Calculations on V5WCr6 (Cmmm, orthorhombic) with r2SCAN yield a ρλ figure of merit along the worst transport axis of 8.24 ×10⁻¹⁶ Ω m² and a transport spin polarization P_t of -28 %.
With r2SCAN+rVV10, we obtain for GaCr2Te4 (Fd-3m, cubic) an E_form of -0.41 eV atom⁻¹.
With r2SCAN+rVV10, we obtain for K5BiCl8 (I-4, tetragonal) an energy above the hull (EAH) of 30 meV per atom, a cohesive energy of 3.26 eV atom⁻¹, a mass per unit volume of 3.06 g/cm^3 and a DFT+SOC formation energy of -1.967 eV atom⁻¹.
With r2SCAN+U+rVV10, we obtain for CrSbO2F6 (P-1, triclinic) a total magnetic moment per atom of 0.00 Bohr magnetons per atom.
Calculations on K2H4TeO6 (C2/c, monoclinic) with r2SCAN+rVV10 shifted to the HSE06 gap yield a photon energy at which the direct absorption coefficient reaches 1 μm⁻¹ of 5.24 eV, a computed offset of the absorption onset above the band gap of 0.37 eV, a photon energy at which the direct absorption coefficient reaches 10 μm⁻¹ of 6.23 eV, a direct absorption coefficient at 589 nm of 0.00 per μm and a theoretical maximum power conversion efficiency of a 0.5 μm thick solar cell from direct absorption of 0.0 %.
With r2SCAN, we obtain for Ba3In2Sn7 (R-3m, rhombohedral) an unscreened plasma energy of the conduction electrons of 3.29 eV, a minimum unscreened plasma energy over polarizations of 3.22 eV, an energy of the lowest-lying plasmon of 11.15 eV, a Q_LSP (−ε′/ε″) at 633 nm of 0.78, a total solar absorptance of an opaque surface of 27 % and a visible light transmittance of a 10 nm film of 23 %.
Calculations on C12H10CuN4O11 (P-1, triclinic) with r2SCAN+rVV10 yield an energy above the hull (EAH) of 372 meV per atom, a cohesive energy of 4.90 eV atom⁻¹ and a mass per unit volume of 1.94 g/cm^3.
Calculations on Cs2Pa2S5 (Cmce, orthorhombic) with r2SCAN+rVV10 yield a magnetic polarization J of 0.095 T.
With r2SCAN+rVV10, we obtain for Tl2NbSCl5 (I4mm) a mean atomic volume of 26.1 Å³ per atom.
Calculations on Au3Ge2Bi2 (C2/m) with r2SCAN+rVV10 yield a C46 of -2.7 GPa.
Calculations on La2Cu3Ga4Al (P-4m2, tetragonal) with r2SCAN yield a L* (CIELAB colour) of 77, a CIELAB a* of 1, a CIE b* of 2 and a CIE 1976 a,b chroma of 2.
With r2SCAN+U+rVV10, we obtain for C4H6Mn2O6 (P21/c, monoclinic) a Mn 3d PDOS per atom integrated over occupied states of 5.2, a mean energy of the filled manganese 3d states measured from the valence band edge of -2.27 eV, a H 1s PDOS per atom integrated over occupied states of 0.5, a mean energy of the filled hydrogen 1s states measured from the valence band edge of -5.97 eV, a C 2p PDOS per atom integrated over occupied states of 2.3 and a mean energy of the filled carbon 2p states measured from the valence band edge of -6.23 eV.